First-principles data

YNi4Cd (F-43m), -0.5% biaxial strain in the (001) plane
functional: DFT (r2SCAN)
density of states within about 0.2 eV of the Fermi level: 0.659 states/eV per atom
energy relative to the unstrained cell: 0.560 meV/atom
mean in-plane stress, positive in tension: -1.095 GPa

Cd1 Hg3 S4 (P-43m)
functional: DFT (r2SCAN)
remark: doubtful: two programs disagree under PBEsol
formation energy: -0.34 eV/atom

Br3 Cl2 Ge1 I1 K2 (Cm)
functional: DFT-PBEsol
volume: 30.5 Å³/atom

F6 Ge1 Li1 Rb1 (P312)
functional: DFT-PBEsol
static dielectric constant: 5.0

AgNaIn2Se4 (I-42m)
functional: PET-OMat-S (machine-learned potential)
remark: without LO-TO splitting
highest zone-center phonon frequency: 204 cm-1

Hg8SeTe7 (Pmm2), -2.4% biaxial strain in the (001) plane
functional: Stillinger-Weber (force field)
volume: 32.3 Å³/atom

AuAg3 (Pmm2)
functional: DFT (r2SCAN)
bulk modulus: 114 GPa

Ba3 Hf1 O9 Ti2 (Amm2), (010) biaxial strain, ε = -0.75%
functional: DFT (r2SCAN)
energy relative to the unstrained cell: 1.807 meV/atom
mean in-plane stress, positive in tension: -2.565 GPa

Ge5 Mg2 O8 Zn1 (P4mm), under an applied pressure of 2 GPa
functional: B3LYP
calculated smallest direct gap: 2.441 eV
median energy of the optical transitions: 7.454 eV

Au2CuSnTe4 (I-42m)
functional: HSE12
volume: 30.2 Å³/atom

FeCo6Ga3 (P21/m), -3% uniaxial strain along [100]
functional: DFT (r2SCAN)
density of states within about 0.4 eV of the Fermi level: 0.491 states/eV per atom
spin polarisation near the Fermi level: -31.36 %
largest spin moment on one atom: 3.046 μB
energy relative to the unstrained cell: 8.763 meV/atom
uniaxial stress, positive in tension: -8.162 GPa

Mo1 Si4 Ta2 Ti1 (Pmm2), +1% strain along [010], no Poisson relaxation
functional: r²SCAN+SOC
calculated band gap: 0.00 eV